First-principles data

LiTiCl4 [P2/m] / r²SCAN+U+rVV10 shifted to the HSE06 gap / E_onset (direct absorption, α = 1/μm): 4.15 eV / computed offset of the absorption onset above the band gap: 1.22 eV / E_onset (direct absorption, α = 10/μm): 4.63 eV / coefficient of direct absorption for 589 nm light: 0.00 per μm / ideal solar conversion efficiency of a 0.5 micron thick PV cell without phonon-assisted absorption: 0.9 %
MgPt2In2 [Pmmn] / r2SCAN / shear modulus: 25.2 GPa / Young's modulus: 70.3 GPa / transverse contraction ratio: 0.40 / ρ: 11 g/cm³ / bulk modulus under hydrostatic loading: 113 GPa / universal anisotropic index: 4.6